Calculated properties

Task: estimate the revPBE result for MgLaAuAl(110) [#216] (7.6 Å film).
Answer: average DOS within approximately ±0.2 eV of the Fermi level 0.752 states/eV per atom

Task: estimate the PBEsol result for TiRu2Cu [#123].
Answer: average DOS within approximately ±0.2 eV of the Fermi level 1.145 states/eV per atom and average v_F 3.284 10⁵ m/s

Task: estimate the PBE result for In2Al5(11-20) [#166] (7.7 Å film) (remark: doubtful).
Answer: average DOS within approximately ±0.2 eV of the Fermi level 0.399 states/eV per atom

Q: What does PBEsol give for a (110) film of RuNiSi2 (about 8 Å thick, with V for the outermost Ru)?
A: The average DOS within approximately ±0.2 eV of the Fermi level is 0.493 states/eV per atom, the DOS spin polarization near E_F is 7.12 % and the maximum atom-resolved spin moment is 1.311 μ_B.